| formula | system | method | shortest bond from adsorbate O to surface Mo [Å] | shortest bond from adsorbate C to surface Mo [Å] | longest O-C bond length within the adsorbate [Å] | C-H bond length within the adsorbate [Å] |
|---|---|---|---|---|---|---|
| adsorbed HCOO on Mo(110) with preadsorbed (CH3)3CN at 1.7 per nm² | cell cross-section 1.75 nm^2 | rev-vdW-DF2 | 2.15 | 2.23 | 1.38 | 1.10 |